Crystal & Space group & Theory & Result \\
\hline
La$_2$Zn$_2$SbAsO$_2$ & P4mm & HSE06 & total magnetic moment per atom 0.00 μ_B/atom \\
RbGaH$_3$ & P$\bar{6}$2m & r2SCAN & mean atomic volume 19.8 Å^3/atom \\